{"formula": "ZrS2", "sg": "No. 225", "xc": "LDA", "volume per atom [Å3/atom]": 19}
{"formula": "β-brass (CuZn)", "xc": "WC", "E_form [eV/atom]": -0.1, "experimental value": "formation enthalpy -23.45 kJ/mol, or -0.1215 eV/atom (β′, 298 K)"}